1. HfSi₂Ta in R3̄m, (112̄0)-oriented surface, 3.7 Å thin film: PBE (remark: doubtful: it includes the strain energy of another functional's geometry) surface energy per unit area 1.81 J/m^2
2. AlGaN₃Y in Cm: PBEsol mean atomic volume 13.1 Å³ per atom
3. AgAs₂AuO₆ in C2/c: r²SCAN+D3(BJ)-ATM (remark: doubtful: it includes the strain energy of another functional's geometry) formation energy referenced to the C2/c phases of AgAsO₃ and AuAsO₃ 7.509 meV per atom
4. Al₆NbTi in Cmmm, neutral Ti vacancy, pure-element reservoirs, 32-atom supercell: PET-OMAD-S (machine-learned potential) E_form 2.37 eV
5. ClSbSn₂ in R3̄m, (112̄0)-oriented surface, 4.5 Å thin film: PBE mean nearest-neighbor separation 2.828 Å, separation of the film's two opposite outermost atomic planes 2.579 Å, shortest nearest-neighbor distance 2.775 Å
6. Al₄Ti in R3̄m, (112̄0)-oriented surface, 7.3 Å thin film: EAM (force field) surface energy per unit area 0.99 J/m^2
7. hexagonal Gd₂O₃ in P3̄m1, (0001)-oriented surface, 11.7 Å thin film: PBEsol E_vac − E_CBM 2.86 eV [experiment: Gd2O3 (Ia-3): electron affinity = 2.5 eV]
8. rutile IrO₂, neutral O vacancy, cell size N_atoms = 24: optB88-vdW electronic density of states near the Fermi level (within about 0.4 eV) 0.478 states/eV per atom
9. CsO₆W₂ in Fd3̄m: PBE electronic density of states near the Fermi level (within about 0.4 eV) 0.501 states/eV per atom
10. H₄K₄NiPt in P4/mmm: PBE (remark: doubtful: it includes the strain energy of another functional's geometry) ΔEf -0.12 eV/atom
11. In4Te2SeS in Pm, sheet, 1 layer: PBE+D3(BJ) ΔEf -0.31 eV/atom
12. hexagonal Pt₂Si, (101̄0)-oriented surface, 22.5 Å thin film: PBEsol mean nearest-neighbor separation 2.403 Å, separation of the film's two opposite outermost atomic planes 20.87 Å, shortest nearest-neighbor distance 2.299 Å